Simulation summary

r²SCAN on a learned potential's paths run on Ca (Im-3m), Ca migration by the interstitial mechanism, path: the easiest that leads in all three directions finished: activation energy for migration in all three dimensions = 0.17 eV
r²SCAN run on CdSi(As0.25P0.75)2 (I-42d, tetragonal), configurationally random alloy finished: V/N = 21.9 A^3/atom